Simulation summary

Calculations on a Zn atom (neighbours O at 1.98, 1.99, 2.06 and 2.08 Å; nearest metal Zn at 2.82 Å; 4.18 Å from the defect) at an O vacancy with one H 3.8 Å away (charge 0; as H on metal; the missing O was bonded to 2 In and 1 Zn; the metals nearest to the vacant site are Zn at 1.6 Å, Ga at 1.8 Å, Zn at 2.2 Å, Zn at 3.1 Å and In at 3.1 Å) in a-InGaZnO (In:Ga:Zn = 2:1:2) with HSE06 on r2SCAN geometries (remark: not checked against measurements; a learned potential made the glass; the isotropic part lacks core polarization; this form is never the stable one in HSE06) yield a ⁶⁷Zn Fermi contact coupling constant of 23.5 MHz, a smallest-magnitude principal value of the ⁶⁷Zn hyperfine tensor of 22.7 MHz, a principal ⁶⁷Zn HFCC (middle in magnitude) of 22.9 MHz and a largest-magnitude ⁶⁷Zn A-tensor principal component of 25.0 MHz.
With r2SCAN+rVV10, we obtain for the band of the symmetric N-C stretch of CH3 bonded to N (one mode per cell) at the reacting site before the step SiMe3* → SiMe2* + Me* (earlier: SiMe3(NMe2) dissociates at its bond to NMe2) on clean Ir(111) surface (1.0 nm² per periodic cell) an average interatomic distance in the bonds that stretch of 1.470 Å and a longitudinal Cartesian force constant between the bonded atoms of 17.5 eV/Å².
Calculations on a Zr atom (bonded to 6 O at 2.08 to 2.40 Å and 1 F at 2.15 Å; bonded to the added F; 2.8 Å into the orthorhombic Hf0.5Zr0.5O2 from the electrode's outer plane that the polarization points towards) at F on O's site (1.1 Å outside the electrode's outer plane that the polarization points towards) in a stack of orthorhombic Hf$_{0.5}$Zr$_{0.5}$O$_2$ capacitor with TiN(111) electrodes with r2SCAN ΔSCF (remark: atoms' shifts narrowly missed their lab check; one small model of the interface; includes a wider rearrangement of the stack; atoms move off their sites; the stack's own moments are left out; a final state screened by an electron from the metal, up to 1 eV under the poorly screened one; the oxide's binding energies are probably too high) yield a Zr 3d core-level shift relative to the free ZrF$_4$ molecule (solid BE from E$_F$, molecular BE from E$_{vac}$) of -9.28 eV.
With RPBE-D3//r2SCAN+rVV10, we obtain for GaMe3 adsorbed on GaAs(110), with one OH on each top Ga and one H on each top As (coverage 0.74 per nm², reacted: split into GaC2H7O (with OH from the surface, unbound) and CH3 (on Ga), 1 Ga-C bond opened) (remark: not checked against measurements; the surface is metastable, as it has a lower form; other products may be lower) a reactive chemisorption energy, gas-phase reference (negative = exothermic) of -1.37 eV.
With r2SCAN-D4/SMD//B3LYP-D4, we obtain for the HF-assisted hydrolysis of the Si–F bond in Si(OH)F$_2$-F in aqueous solution (3 additional explicit H₂O, etchant at 1 mol L⁻¹, associative reaction path) (remark: this method missed its lab check) a Gibbs free energy of the reactant complex relative to the separated reactants at 25 °C of 15.8 kJ mol⁻¹ and a Gibbs free energy of the first transition state (Si-O bond formation) relative to the separated reactants at 25 °C of 27.2 kJ mol⁻¹.
With RPBE + transition-state theory with a kT/h prefactor, we obtain for a regular Si–N bond near the Si$_3$N$_4$/Al$_{0.25}$Ga$_{0.75}$N interface on the polar faces (1.1 Å into the amorphous Si3N4 from interface 2, the N face, (000-1), of Al0.25Ga0.75N against Si3N4, total charge 0, reaction: Si-N + H2 → Si-H + H-N) (remark: one path at one site in one model; the bonds that change differ from those named; not checked against measurements) a log10 k$_f$ (k$_f$ in s⁻¹, ZPE-corrected) at 125 °C of -19.5, a log10 k$_f$ (k$_f$ in s⁻¹, ZPE-corrected) at 400 °C of -6.0, a log10 of the ZPE-corrected reverse rate constant in s⁻¹ at 125 °C of -12.0 and a log10 of the ZPE-corrected reverse rate constant in s⁻¹ at 400 °C of -1.6.
With DFT-PBEsol, we obtain for interstitial He at the 1/2⟨110⟩ 60° dislocation in Pt in Fm-3m (Burgers vector 1/2⟨110⟩, line along ⟨110⟩, glide plane (111), one defect per 8.3 Å of line) (remark: the same calculation in r2SCAN missed its lab check in other metals) a binding energy to the dislocation (positive = attractive) of 2.25 eV.
Calculations on Si-C bond oxidation by H$_2$SO$_5$(aq) (low-k organosilicate, cluster model Si(OSiH$_3$)(OH)$_2$-CH$_3$) (1 mol dm⁻³ preassociated etchant, 3 further water molecules treated explicitly, oxidation in more than one elementary step) with ωB97M-V/C-PCM//B3LYP-D4 (remark: this method missed its lab check) yield a Gibbs free energy of the reactant complex relative to the separated reactants at 25 °C of 10.3 kJ mol⁻¹, a ΔG at 25 °C from the separated reactants to the first transition state (Si–O bond formation with hydrogen transfer) of 75.4 kJ mol⁻¹, a Gibbs energy of the addition intermediate at 25 °C measured from the isolated reactants of 78.2 kJ mol⁻¹ and a relative Gibbs energy of the post-reaction complex (25 °C, separated reactants as zero) of -333.3 kJ mol⁻¹.